Computed values

1. Ba8In8O19 (Cm, no. 8), interstitial H: r2SCAN with HSE06 band edges (+1/-1) transition level below the conduction band 0.62 eV
2. Hf2AuZn16 (R3m, no. 160), recoil-free γ-ray resonance absorption by gold-197: DFT (r2SCAN) quadrupole splitting (QS) at the Au site -0.74 mm/s, Vzz at the Au nucleus -6.97 ×10²¹ V/m², EFG asymmetry parameter η at the Au site 0.00